InAs(111)B-2×2 free of foreign adsorbates, reaction H2O(g) → OH* + H* (dissociative adsorption) at two atoms of one trimer (bare As and bare As), periodic surface cell, 1.92 nm² | r²SCAN+rVV10 | r(O-As), bond formed, in the product geometry 1.80 Å | r(H-As), bond formed, in the product geometry 1.52 Å